HfTiCu (P4/nmm), (001) facet, 10.6 Å film / DFT (r2SCAN) / specific surface energy: 2.65 J m-2
Pt2CuIn4 (R-3m), (10-11) facet, 7.4 Å film / DFT (PBEsol) / specific surface energy: 0.85 J m-2
arsenopyrite-type FeAsSe, (010) facet, 8.7 Å film / DFT (r2SCAN) / specific surface energy: 1.13 J m-2
ZrSnO4 (C2/c), (001) facet, 7.6 Å film / HISS (remark: doubtful: it includes the strain energy of another functional's geometry) / specific surface energy: 1.34 J m-2
AgCuSn (F-43m), (110) facet, 4.3 Å film / HSE12s (remark: doubtful: it includes the strain energy of another functional's geometry) / specific surface energy: 0.79 J m-2
V2TiO5 (Cmcm), (010) facet, 9.6 Å film / hybrid DFT (HSE06) / specific surface energy: 1.06 J m-2
MgCdSSe (Pm), (010) facet, 6.2 Å film / r²SCAN+SOC (remark: doubtful: it includes the strain energy of another functional's geometry) / specific surface energy: 0.53 J m-2
Ti2Ge (P-62m), (10-10) surface, 17.9 Å film / optPBE-vdW (remark: doubtful: it includes the strain energy of another functional's geometry) / specific surface energy: 2.19 J m-2
ScZrTiAl (P4/nmm), (100) facet, 4.2 Å film / DFT (r2SCAN) / specific surface energy: 1.50 J m-2
Zr2V3Pt (P63/mmc), (10-10) surface, 13.2 Å film / hybrid DFT (HSE06) (remark: doubtful: it includes the strain energy of another functional's geometry) / specific surface energy: 2.43 J m-2
zirconium ditelluride (ZrTe2) (C2/m), (001) facet, 14.5 Å film / HISS (remark: doubtful: it includes the strain energy of another functional's geometry) / specific surface energy: 1.00 J m-2
ScVB4 (P6/mmm), (11-20) surface, 7.6 Å film / hybrid DFT (HSE06) (remark: doubtful: it includes the strain energy of another functional's geometry) / specific surface energy: 3.47 J m-2
HfAu5 (C2/m), (110) facet, 14.4 Å film / DFT (r2SCAN) / specific surface energy: 1.23 J m-2
Ga3NAsSb (Imm2), (100) facet, 7.5 Å film / r²SCAN+SOC (remark: doubtful: it includes the strain energy of another functional's geometry) / specific surface energy: 0.38 J m-2
Fr2ScAgCl6 (Fm-3m), (110) facet, 7.3 Å film / PET-MAD-S 1.6+D3(BJ) (machine-learned potential) / specific surface energy: 0.34 J m-2
Ca3Pd2As4 (C2/m), (001) surface, 16.1 Å film / DFT (PBEsol) / specific surface energy: 0.75 J m-2